Within DFT-PBEsol, tetragonal Fe2PtPd [I4/mmm] is found to have a formation energy of -0.13 eV atom⁻¹.

cubic ordered Ca0.5Sr0.5SnO3 [Fm-3m] was studied in DFT-PBE, where its formation energy equals -2.11 eV atom⁻¹.

Within PBEsol+D3, trigonal ordered ZnSe0.5Te0.5 [P3m1] is found to have a formation energy of -0.47 eV atom⁻¹.

rhombohedral Ag3PO3 [R3c] was studied in MACE-MPA-0 (machine-learned potential), where its formation energy equals -0.92 eV atom⁻¹.

Within PBE+D3(BJ), monoclinic ordered W0.5Mo0.5Se0.25Te1.75 [Pm] is found to have a formation energy of -0.21 eV atom⁻¹.

Within rev-vdW-DF2, Re2S3Se [P3m1] is found to have a formation energy of -0.35 eV atom⁻¹.

MoSeTe [Pmmn] was studied in DFT (LDA) (remark: doubtful: it includes the strain energy of another functional's geometry), where its formation energy equals -0.49 eV atom⁻¹.

Within DFT-r2SCAN, monoclinic SnSi6Ge7 [C2] (remark: doubtful: it includes the strain energy of another functional's geometry) is found to have a formation energy of 0.03 eV atom⁻¹.

monoclinic Hf5ZrN6 [P2/m] was studied in DFT-r2SCAN, where its formation energy equals -1.99 eV atom⁻¹.

Within r2SCAN+D3(BJ), trigonal ordered In0.5Ga0.25Al0.25Sb [P3m1] (remark: doubtful: it includes the strain energy of another functional's geometry) is found to have a formation energy of -0.17 eV atom⁻¹.

Within SCAN, CrWB4 [P-6m2] (remark: doubtful: it includes the strain energy of another functional's geometry) is found to have a formation energy of -0.30 eV atom⁻¹.

Within DFT-r2SCAN, CdInS2Cl [P2/m] (remark: doubtful: it includes the strain energy of another functional's geometry) is found to have a formation energy of -0.76 eV atom⁻¹.

Within rev-vdW-DF2, hexagonal ZrMoS4 [P-6m2] is found to have a formation energy of -1.19 eV atom⁻¹.

trigonal ordered Ga0.625Al0.375P0.375As0.625 [P3m1] was studied in PET-OMAD-S (machine-learned potential), where its formation energy equals -0.38 eV atom⁻¹.

Within PET-OMat-S (machine-learned potential), ScNbPTe2 [R3m] (remark: doubtful: it includes the strain energy of another functional's geometry) is found to have a formation energy of -0.86 eV atom⁻¹.

monoclinic Ag6GeWS8 [Pm] was studied in PET-OMat-S (machine-learned potential), where its formation energy equals -0.25 eV atom⁻¹.